Computed values

When an isolated neutral Cu–Sr atom pair (lowest electronic state found, relative to the separate atoms) is calculated with scalar-relativistic MP2 (remark: not checked against measurements), the interaction energy at a separation of 2 Å is 0.903 eV, the interaction energy at a separation of 2.2 Å is -0.282 eV and the interaction energy at a separation of 2.4 Å is -0.901 eV.

We ran scalar-relativistic LDA on an isolated neutral Mg–Hf atom pair (lowest electronic state found, relative to the separate atoms) (remark: not checked against measurements) and found that its interaction energy at a separation of 0.6 Å is 676.8 eV, its interaction energy at a separation of 0.7 Å is 389.6 eV and its interaction energy at a separation of 0.8 Å is 239.9 eV.

When an isolated neutral B–La atom pair (lowest electronic state found, relative to the separate atoms) is calculated with scalar-relativistic ωB97M-V (remark: not checked against measurements), the interaction energy at a separation of 1.6 Å is 0.968 eV, the interaction energy at a separation of 1.8 Å is -1.478 eV and the interaction energy at a separation of 2 Å is -2.286 eV.

When an isolated pair of neutral Sn and Cs atoms (lowest electronic state found, relative to the separate atoms) is calculated with scalar-relativistic CCSD(T) (remark: not checked against measurements), the interaction energy at a separation of 1.6 Å is 35.32 eV, the interaction energy at a separation of 1.8 Å is 17.88 eV, the interaction energy at a separation of 2 Å is 8.955 eV, the interaction energy at a separation of 2.2 Å is 4.364 eV, the interaction energy at a separation of 2.4 Å is 1.987 eV and the interaction energy at a separation of 2.6 Å is 0.686 eV.

When an isolated neutral La–Hg atom pair (lowest electronic state found, relative to the separate atoms) is calculated with scalar-relativistic MP2 (remark: not checked against measurements), the interaction energy at a separation of 2.8 Å is -0.046 eV and the interaction energy at a separation of 3 Å is -0.149 eV.

When an isolated pair of neutral Al and Os atoms (lowest electronic state found, relative to the separate atoms) is calculated with scalar-relativistic LDA (remark: not checked against measurements), the interaction energy at a separation of 0.6 Å is 774.8 eV, the interaction energy at a separation of 0.7 Å is 455.1 eV and the interaction energy at a separation of 0.8 Å is 279.6 eV.

When an isolated neutral H–Cd atom pair (lowest electronic state found, relative to the separate atoms) is calculated with scalar-relativistic LDA (remark: not checked against measurements), the interaction energy at a separation of 1.2 Å is 2.004 eV, the interaction energy at a separation of 1.3 Å is 0.628 eV, the interaction energy at a separation of 1.4 Å is -0.216 eV and the interaction energy at a separation of 1.5 Å is -0.707 eV.

When an isolated neutral Mn–Y atom pair (lowest electronic state found, relative to the separate atoms) is calculated with scalar-relativistic r²SCAN (remark: not checked against measurements), the interaction energy at a separation of 2 Å is -0.414 eV and the interaction energy at a separation of 2.2 Å is -0.713 eV.

We ran scalar-relativistic LDA on an isolated neutral K–Rb atom pair (lowest electronic state found, relative to the separate atoms) (remark: not checked against measurements) and found that its interaction energy at a separation of 0.6 Å is 744.1 eV, its interaction energy at a separation of 0.7 Å is 468.1 eV, its interaction energy at a separation of 0.8 Å is 308.9 eV, its interaction energy at a separation of 0.9 Å is 206.9 eV, its interaction energy at a separation of 1 Å is 139.7 eV and its interaction energy at a separation of 1.1 Å is 96.07 eV.

We ran scalar-relativistic ωB97M-V on an isolated neutral Sr–Te atom pair (lowest electronic state found, relative to the separate atoms) (remark: not checked against measurements) and found that its interaction energy at a separation of 1.3 Å is 83.03 eV, its interaction energy at a separation of 1.4 Å is 57.93 eV, its interaction energy at a separation of 1.5 Å is 40.32 eV, its interaction energy at a separation of 1.6 Å is 28.25 eV, its interaction energy at a separation of 1.8 Å is 13.62 eV and its interaction energy at a separation of 2 Å is 5.429 eV.

We ran scalar-relativistic r²SCAN on an isolated neutral Al–La atom pair (lowest electronic state found, relative to the separate atoms) (remark: not checked against measurements; r2SCAN's free La atom has a configuration that isn't the lowest in CCSD(T)) and found that its interaction energy at a separation of 1.5 Å is 21.13 eV, its interaction energy at a separation of 1.6 Å is 13.82 eV, its interaction energy at a separation of 1.8 Å is 5.444 eV, its interaction energy at a separation of 2 Å is 1.524 eV, its interaction energy at a separation of 2.2 Å is -0.256 eV and its interaction energy at a separation of 2.4 Å is -1.139 eV.

When an isolated neutral Ti–Sr atom pair (lowest electronic state found, relative to the separate atoms) is calculated with scalar-relativistic LDA (remark: not checked against measurements), the interaction energy at a separation of 0.6 Å is 829.4 eV, the interaction energy at a separation of 0.7 Å is 505.6 eV, the interaction energy at a separation of 0.8 Å is 314.0 eV, the interaction energy at a separation of 0.9 Å is 195.5 eV, the interaction energy at a separation of 1 Å is 125.7 eV and the interaction energy at a separation of 1.1 Å is 81.61 eV.

When an isolated neutral Fe–Hg atom pair (lowest electronic state found, relative to the separate atoms) is calculated with scalar-relativistic CCSD(T) (remark: not checked against measurements), the interaction energy at a separation of 0.35 Å is 7476.3 eV, the interaction energy at a separation of 0.8 Å is 448.7 eV, the interaction energy at a separation of 0.9 Å is 274.3 eV, the interaction energy at a separation of 1 Å is 174.8 eV, the interaction energy at a separation of 1.2 Å is 75.53 eV and the interaction energy at a separation of 1.3 Å is 50.91 eV.

We ran scalar-relativistic r²SCAN on an isolated neutral In–Bi atom pair (lowest electronic state found, relative to the separate atoms) (remark: not checked against measurements) and found that its interaction energy at a separation of 0.4 Å is 8846.3 eV, its interaction energy at a separation of 0.45 Å is 6211.2 eV, its interaction energy at a separation of 0.5 Å is 4516.6 eV, its interaction energy at a separation of 0.6 Å is 2552.9 eV, its interaction energy at a separation of 0.7 Å is 1486.7 eV and its interaction energy at a separation of 0.8 Å is 895.7 eV.

When an isolated neutral H–Si atom pair (lowest electronic state found, relative to the separate atoms) is calculated with scalar-relativistic r²SCAN (remark: not checked against measurements), the interaction energy at a separation of 0.6 Å is 34.90 eV, the interaction energy at a separation of 0.7 Å is 20.71 eV, the interaction energy at a separation of 0.8 Å is 11.53 eV, the interaction energy at a separation of 0.9 Å is 5.651 eV, the interaction energy at a separation of 1 Å is 1.925 eV and the interaction energy at a separation of 1.1 Å is -0.393 eV.

When an isolated neutral Ar–Ge atom pair (lowest electronic state found, relative to the separate atoms) is calculated with scalar-relativistic CCSD(T) (remark: not checked against measurements), the interaction energy at a separation of 0.4 Å is 2065.9 eV, the interaction energy at a separation of 0.45 Å is 1525.8 eV, the interaction energy at a separation of 0.5 Å is 1125.8 eV, the interaction energy at a separation of 0.6 Å is 608.6 eV, the interaction energy at a separation of 0.7 Å is 356.4 eV and the interaction energy at a separation of 0.8 Å is 224.9 eV.

We ran scalar-relativistic LDA on an isolated pair of neutral Fe and Sn atoms (lowest electronic state found, relative to the separate atoms) (remark: not checked against measurements) and found that its interaction energy at a separation of 0.3 Å is 8211.3 eV, its interaction energy at a separation of 0.35 Å is 5533.7 eV, its interaction energy at a separation of 0.4 Å is 3860.1 eV, its interaction energy at a separation of 0.45 Å is 2786.5 eV, its interaction energy at a separation of 0.5 Å is 2027.9 eV and its interaction energy at a separation of 0.6 Å is 1073.9 eV.

When an isolated pair of neutral B and Ba atoms (lowest electronic state found, relative to the separate atoms) is calculated with scalar-relativistic MP2 (remark: not checked against measurements), the interaction energy at a separation of 0.15 Å is 9154.8 eV, the interaction energy at a separation of 0.2 Å is 5310.3 eV, the interaction energy at a separation of 0.25 Å is 3295.9 eV, the interaction energy at a separation of 0.3 Å is 2173.6 eV, the interaction energy at a separation of 0.35 Å is 1515.8 eV and the interaction energy at a separation of 0.4 Å is 1102.3 eV.

When an isolated neutral Nb–Re atom pair (lowest electronic state found, relative to the separate atoms) is calculated with scalar-relativistic PBE0 (remark: not checked against measurements), the interaction energy at a separation of 0.8 Å is 621.2 eV, the interaction energy at a separation of 0.9 Å is 367.0 eV and the interaction energy at a separation of 1 Å is 217.7 eV.

We ran scalar-relativistic r²SCAN on an isolated neutral Tc–Rh atom pair (lowest electronic state found, relative to the separate atoms) (remark: not checked against measurements) and found that its interaction energy at a separation of 0.3 Å is 11338.9 eV, its interaction energy at a separation of 0.35 Å is 7792.1 eV, its interaction energy at a separation of 0.4 Å is 5391.0 eV, its interaction energy at a separation of 0.45 Å is 3806.9 eV, its interaction energy at a separation of 0.5 Å is 2780.6 eV and its interaction energy at a separation of 0.6 Å is 1584.3 eV.

We ran scalar-relativistic r²SCAN on an isolated pair of neutral Mn and Hg atoms (lowest electronic state found, relative to the separate atoms) (remark: not checked against measurements) and found that its interaction energy at a separation of 0.7 Å is 762.9 eV, its interaction energy at a separation of 0.8 Å is 444.5 eV, its interaction energy at a separation of 0.9 Å is 271.1 eV, its interaction energy at a separation of 1 Å is 171.5 eV, its interaction energy at a separation of 1.1 Å is 112.0 eV and its interaction energy at a separation of 1.2 Å is 75.28 eV.

When an isolated neutral Ge–Xe atom pair (lowest electronic state found, relative to the separate atoms) is calculated with scalar-relativistic PBE0 (remark: not checked against measurements), the interaction energy at a separation of 1.3 Å is 62.72 eV, the interaction energy at a separation of 1.4 Å is 43.62 eV, the interaction energy at a separation of 1.5 Å is 30.36 eV, the interaction energy at a separation of 1.6 Å is 21.09 eV, the interaction energy at a separation of 1.8 Å is 10.06 eV and the interaction energy at a separation of 2 Å is 4.666 eV.

We ran scalar-relativistic MP2 on an isolated neutral V–Sr atom pair (lowest electronic state found, relative to the separate atoms) (remark: not checked against measurements; far from CCSD(T), as second order isn't enough) and found that its interaction energy at a separation of 1.5 Å is 14.25 eV.

When an isolated neutral Zn–Re atom pair (lowest electronic state found, relative to the separate atoms) is calculated with scalar-relativistic MP2 (remark: not checked against measurements), the interaction energy at a separation of 0.9 Å is 267.6 eV.